## HfRu<sub>2</sub>Si (P4/mmm)
HSE06 results
remark: doubtful: it includes the strain energy of another functional's geometry
formation energy referenced to the Pm-3m phases of RuSi and RuHf: -27.46 meV/atom